DFT results

Formula; System; Method; Remark; Fermi level above the 4H-SiC VBM at which charge states +2 and +1 have equal formation energy [eV]
C on Si's site with added H near the interface of SiO2 on the polar faces of 4H-SiC; 1.4 Å into the 4H-SiC from interface 2, the C face, (000-1), of 4H-SiC against SiO2; hybrid DFT (HSE06); "one site in one model; one charge is only metastable; includes a wider rearrangement of the stack; its depth differs with its charge; this method missed its lab check"; -0.46